{"formula": "Al3Ir2Rh", "sg": "#65", "case": "-1% isotropic strain within the (001) plane", "xc": "SCAN+rVV10", "volume per atom [Å3/atom]": 12.8}
{"formula": "yttrium(III) selenide (Y2Se3)", "sg": "#164", "xc": "LDA", "volume per atom [Å3/atom]": 25.0}